Simulation summary

| crystal | case | functional | remark | vertical ionization energy [eV] | adiabatic ionization energy [eV] | vertical electron affinity [eV] | adiabatic electron affinity [eV] | anion vertical detachment energy [eV] |
|---|---|---|---|---|---|---|---|---|
| gaseous SiCl2(OtBu) | name: (tert-butoxo)dichlorosilicon | PBE0-D3(BJ)//ωB97X-D3(BJ) | not checked against measurements | 8.34 | 7.02 | 1.20 | 2.30 | 3.26 |